DFT results

Within vdW-DF-C09, the Cs(Ba) defect in double perovskite Ba2NaOsO6 (1 in 8) (remark: doubtful) is found to have a mean density of states in a window of roughly ±0.4 eV centred on EF of 0.335 states/eV per atom and a total magnetization of the cell of 0.000 μ_B.